First-principles data

a-SiC1.778 (mass density 2.043 g cm⁻³) was studied in r2SCAN+rVV10 (remark: a learned potential made the glass), where its harmonic heat capacity (100 K) equals 0.216 J/(g K), its harmonic heat capacity (150 K) equals 0.388 J/(g K), its harmonic heat capacity (200 K) equals 0.544 J/(g K), its harmonic heat capacity (250 K) equals 0.676 J/(g K), its harmonic heat capacity (300 K) equals 0.785 J/(g K) and its harmonic heat capacity (400 K) equals 0.949 J/(g K).